Simulation summary

| compound | symmetry | case | theory | remark | result |
|---|---|---|---|---|---|
| amorphous In-Zn oxide (In:Zn = 2:1) | - | O atom (bonded to 3 In and 1 Zn at 2.07 to 2.16 Å), defect-free, quenched sample 5 | r2SCAN | such values missed their lab check; a learned potential made the glass | quadrupole coupling C_Q of ¹⁷O -2.15 MHz; field-gradient asymmetry η 0.49 |
| amorphous In-Zn-O with In:Zn = 1:3 | - | O atom (bonded to 1 In and 3 Zn; 3.31 Å from the defect) at an O vacancy (charge +2; the missing O was bonded to 4 Zn; nearest metals Zn at 2.2 Å, Zn at 2.4 Å, Zn at 2.5 Å, Zn at 2.8 Å and Zn at 3.5 Å) | LAK on r2SCAN geometries | such values missed their lab check; a learned potential made the glass; the sign means little, as η is near 1 | quadrupole coupling C_Q of ¹⁷O 2.37 MHz |
| gas-phase oxidative addition Ru(chd)(CO)2 + PH3 → RuH(PH2)(chd)(CO)2 | - | chd: 1,3-cyclohexadiene | transition-state theory with Eckart tunneling on ωB97M-V//ωB97X-D3(BJ) | this method missed its lab check on rates; overstated, as the saddle lies below the reactants; may be far slower at low pressure; the pair may be trapped as a complex | log10 of the rate constant in cm³ molecule⁻¹ s⁻¹ (100 °C, high-pressure limit) -9.4; log10 of the rate constant in cm³ molecule⁻¹ s⁻¹ (200 °C, high-pressure limit) -9.4; log10 of the rate constant in cm³ molecule⁻¹ s⁻¹ (300 °C, high-pressure limit) -9.7; log10 of the rate constant in cm³ molecule⁻¹ s⁻¹ (400 °C, high-pressure limit) -10.1 |
| Ni(CH2CHCH)* ⟶ Ni* + CH2CHCH* dissociation on the Al-terminated (10-11) facet of Ni2Al3 | - | - | r2SCAN+rVV10//rev-vdW-DF2 | this method puts whole depositions too far uphill | reaction energy (each species adsorbed separately) 0.29 eV |
| amorphous Ga-Zn-O with Ga:Zn = 5:1 | - | O atom (bonded to 4 Ga; 3.78 Å from the defect) at an O vacancy holding two H (charge +2; as one H on metal and a hydroxyl; the missing O was bonded to 3 Ga; nearest metals Ga at 1.8 Å, Ga at 2.0 Å, Ga at 2.2 Å, Ga at 3.1 Å and Zn at 3.6 Å) | r2SCAN | not checked against measurements; a learned potential made the glass; without the cell's charged background, about 0.2 eV higher per unit of positive charge; with the core hole its sign may differ | initial-state O 1s binding-energy shift (relative to its element's mean in the defect-free film) 0.59 eV; initial-state O 1s binding-energy shift (relative to the same atom without the defect) 0.16 eV |
| transition state of the gas-phase abstraction Ir(acac)(CO)2 + O → Ir(CH3C(O)CHC(CH2)O)(CO)2 + OH | - | triplet path, step 2 of 2; acac: acetylacetonate | ωB97X-D3(BJ) | - | C-H distance (bond that the reaction breaks) 1.28 Å; C-H Mayer bond order (bond that the reaction breaks) 0.58; O-H distance (bond that the reaction forms) 1.24 Å; O-H Mayer bond order (bond that the reaction forms) 0.47 |
| TaN | P-6m2 | free-standing 1.3 nm thick (0001) film, 9 atomic layers, both faces Ta-terminated, with 6.7 F atoms/nm² adsorbed in an ordered layer on the top face, 300 K, current along [11-20] | PBEsol + non-self-consistent spin-orbit coupling on rescaled r2SCAN geometries | not checked against measurements; a slightly lower magnetic state may exist | ballistic conductance per width (Fermi level shifted by -0.2 eV) 5.83 G₀/nm; ballistic conductance per width (Fermi level shifted by -0.1 eV) 5.29 G₀/nm; ballistic conductance per width (Fermi level shifted by +0.1 eV) 4.26 G₀/nm; ballistic conductance per width (Fermi level shifted by +0.2 eV) 3.64 G₀/nm |
| HfO2 | P42/nmc | Ni on Hf's site, in the growth that favours it most, with chemical potentials relative to the elements of -1.31 eV for Ni and -9.07 eV for Hf | r2SCAN with HSE06 band edges | not checked against measurements | formation energy with Fermi level at valence band top (charge -1) 4.27 eV; formation energy with Fermi level at valence band top (charge -2) 6.37 eV; formation energy with Fermi level at valence band top (charge -3) 10.95 eV; formation energy with Fermi level at valence band top (charge -4) 15.95 eV; formation energy with Fermi level in mid gap 0.00 eV |
| step Ir(acac)(CO)2* → Ir(CH3C(O)CC(CH3)O)(CO)2* + H* on the (211) surface of iridium precovered with 7.7 O atoms per square nanometre | - | 1.82 nm² cell, acac: acetylacetonate | RPBE//rev-vdW-DF2 | an adsorbed state may be short-lived; it may split as it lands; the reactant is unbound in this method, so this means little | activation barrier from the adsorbed reactant 1.00 eV |
| bare AlN(10-10) surface | - | ordered monolayer of the thiol C11H25NS (R-SH → RS* + H*, R = 11-aminoundecyl, H* on a surface anion), coverage 2.59 molecules nm⁻², 2 per surface cell | r2SCAN+rVV10 on rev-vdW-DF2 geometries | not checked against measurements | reaction energy per molecule (from the uncoated surface and the gas, negative if favourable) -4.09 eV |
| MgF2(110) surface | - | reaction MgI* + F* + SiI4(g) → MgI2* + SiFI3(g) at a top Mg atom (originally bonded to 5 F), 1.58 nm² surface cell | RPBE//r2SCAN+rVV10 | not checked against measurements; a state may be metastable | reaction energy of the ligand's uptake 1.18 eV |
| inward diffusion of O at the Ru(10-10) surface | - | the most weakly bound atom of an adsorbed layer of 4.3 O atoms/nm² (3 per cell), with the others left on the surface, from its most stable site on the surface to that up to 2.15 Å deep | BEEF-vdW on rescaled rev-vdW-DF2 geometries | not checked against measurements; the saddle leads to a state with another adatom moved | overall barrier (without zero-point energy) 3.20 eV |
| WC | P-6m2 | V_C–S complex, S coordination: 6 W + 8 C, incl. E_f of the C vacancy, μ_S from S2(g), μ_C from elemental C | r2SCAN | not checked against measurements | solution energy (without zero-point energy) 0.22 eV; solution energy (with zero-point energy) 0.28 eV |
| Si | Fd-3m | Pb_Si at a 60-degree perfect dislocation, Burgers vector 1/2⟨110⟩, line along ⟨110⟩, glide plane (111), core structure: glide set, with a 5/7 ring and its core atoms paired along the line, one defect per 15.4 Å of line | HSE06 on r2SCAN geometries | the same calculation in r2SCAN missed its lab check | binding energy to the dislocation (positive if they attract, charge 0) 1.00 eV |
| H-passivated Ge(100)-(2×1), each dimer atom bonded to one H | - | reaction Ge-H* + ZnEt2 → Ge-Et* + ZnHEt (ligand's swap with surface hydrogen), 1.28 nm² surface cell | ωB97M-V//r2SCAN+rVV10 with a CCSD(T) cluster correction | not checked against measurements | activation barrier (from the adsorbed state) 1.66 eV; transition-state energy (relative to the separated reactants) 1.04 eV; reverse barrier (from the adsorbed products) 1.75 eV; overall barrier (largest rise from any state to a later one, desorption included) 1.66 eV |
| a-In–Ga–Zn–O with cation ratio In:Ga:Zn = 2:3:1 | - | Ga atom (bonded to 5 O; 3.89 Å from the defect) at an O vacancy with one H 5.5 Å away (charge +1; as H on metal; the missing O was bonded to 1 In and 2 Ga; the metals nearest to the vacant site are Ga at 1.8 Å, Ga at 2.1 Å, In at 2.3 Å, Ga at 2.8 Å and Ga at 3.3 Å) | r2SCAN | not checked against measurements; a learned potential made the glass; without the cell's charged background, about 0.2 eV higher per unit of positive charge; with the core hole its sign may differ | initial-state Ga 1s binding-energy shift (relative to its element's mean in the defect-free film) -0.07 eV; initial-state Ga 1s binding-energy shift (relative to the same atom without the defect) 0.17 eV |